Q: What does DFT (PBEsol) give for a neutral F interstitial in BaSrBiF2 [I4mm] (25-atom cell)?
A: The maximum host-atom displacement is 0.690 angstrom.

Task: estimate the DFT (r2SCAN) result for a neutral Si interstitial in Ba2Pt3ZnSi4 [P-4m2] (30-atom cell).
Answer: maximum host-atom displacement 0.825 angstrom

Task: estimate the DFT (r2SCAN) result for neutral Cu_i in CaCoS2O8 [C2/m] (36 atoms per supercell).
Answer: maximum host-atom displacement 0.361 angstrom

Task: estimate the DFT (PBEsol) result for a neutral Li interstitial in monazite-type CaSeO4 [P21/c] (24-atom cell).
Answer: maximum host-atom displacement 0.580 angstrom